First-principles data

Crystal & Symmetry & System & Functional & Remark & Result \\
\hline
δ-V2LiO5 & - & - & DFT-r2SCAN & - & DOS near EF (about ±0.4 eV) 0.243 states/eV per atom \\
vanadium chromium oxide V3CrO8 & Cmmm, No. 65 & +1.5% biaxial strain in the (001) plane & revPBE & - & DOS near EF (about ±0.4 eV) 0.408 states/eV per atom; spin polarisation in the vicinity of the Fermi level 80.45 %; maximum local spin moment 2.429 μ_B \\
NbMo2HfS8 & P-6m2 & - & DFT (LDA) & - & DOS near EF (about ±0.4 eV) 0.276 states/eV per atom \\
Ti2SSe3 & P3m1 & - & DFT (LDA) & - & DOS near EF (about ±0.4 eV) 0.331 states/eV per atom \\
LuLa4Sc3Si4 & C2/m & +0.5% uniaxial strain along [001] & DFT-PBE & - & DOS near EF (about ±0.4 eV) 1.061 states/eV per atom \\
tantalum niobium oxide TaNbO4 & Pmmm, No. 47 & - & DFT-PBEsol & - & DOS near EF (about ±0.4 eV) 0.429 states/eV per atom \\
NiPd & P4/mmm & P4/mmm order with 22% unlike pairs & DFT (LDA) & - & DOS near EF (about ±0.4 eV) 1.561 states/eV per atom; spin polarisation in the vicinity of the Fermi level -41.20 %; maximum local spin moment 0.684 μ_B \\
HfZr2NbO8 & P-4m2 & -1.5% biaxial strain in the (001) plane & DFT-r2SCAN & doubtful: the average over energy may be far from the value at the Fermi level itself, and can even change the other way & DOS near EF (about ±0.4 eV) 0.258 states/eV per atom \\
Mg4As2S & P3m1 & P3m1 order with 25% unlike pairs & DFT-PBEsol & - & DOS near EF (about ±0.4 eV) 0.295 states/eV per atom; highest Gamma-point phonon wavenumber of the calculated cell 413.9 cm-1; configurational energy relative to the ordered P-6m2 structure containing 100% unlike pairs 98.95 meV atom⁻¹ \\
Ni5Pt3Ge3Si5 & Pm, No. 6 & +1.5% biaxial strain in the (001) plane, other dimensions held & BLYP & - & DOS near EF (about ±0.4 eV) 0.307 states/eV per atom \\
nickel molybdenum silicide Ni6MoSi6 & P6/mmm, No. 191 & +2.4% biaxial strain in the (0001) plane & DFT-PBE & doubtful & DOS near EF (about ±0.4 eV) 0.433 states/eV per atom \\
tungsten molybdenum silicide WMoSi4 & Cmme, No. 67 & -2% biaxial strain in the (010) plane & rVV10 & - & DOS near EF (about ±0.4 eV) 0.131 states/eV per atom \\